Computed values

Formula, Space group, Method, Remark, Result
triclinic KCdSbI₅Br, "P1, #1", PBEsol+D3(BJ), doubtful, hole eff. mass (directional harmonic avg.) 1.806 m_0
tetragonal CsRbNa₂Se₂, "P4mm, #99", OFR2, -, hole eff. mass (directional harmonic avg.) 1.135 m_0
trigonal CaMg₂AsBi, "P3m1, #156", r2SCAN, -, hole eff. mass (directional harmonic avg.) 0.227 m_0
tetragonal CdBeSe₂, "I4̄2d, #122", PBEsol, -, hole eff. mass (directional harmonic avg.) 0.354 m_0; Voigt–Reuss–Hill shear modulus 29.20 GPa; Young's modulus (Voigt–Reuss–Hill average) 76.10 GPa; C11 95.74 GPa; C12 53.15 GPa
monoclinic CsRb₂Ir₃Se₆, "Cm, #8", PBEsol, doubtful, hole eff. mass (directional harmonic avg.) 0.837 m_0
Ca4TiSiO8, Cmmm, TASK, doubtful, hole eff. mass (directional harmonic avg.) 1.499 m_0
monoclinic Mg₂Si₂PSb₃, "C2, #5", LDA, -, hole eff. mass (directional harmonic avg.) 0.199 m_0
monoclinic SnPb₂SiO₈, "P2/m, #10", r2SCAN, -, hole eff. mass (directional harmonic avg.) 2.437 m_0